According to DFT-r2SCAN, S at the Σ5 (001) twist grain boundary in fcc Rh (one solute atom per 0.72 nm²) (remark: not checked against measurements) has a surface segregation energy from a substitutional site in bulk Rh, solute left at its as-cleaved site (negative if bound) of -3.47 eV.